First-principles data

Task: estimate the r2SCAN on r2SCAN+rVV10 geometries result for a free-standing (100) slab of polar orthorhombic (Pca21) ZrO2 with 6 cation layers (barium substituted for zirconium in the outermost cation layer, 1 Ba and 1 oxygen vacancy per 51 Å² (1×2) cell, bare surfaces, polar axis along c) (remark: the same calculation in r2SCAN+rVV10 missed its lab check; the doped film is only metastable).
Answer: segregation energy from the film's middle (negative if favorable) -2.597 eV per Ba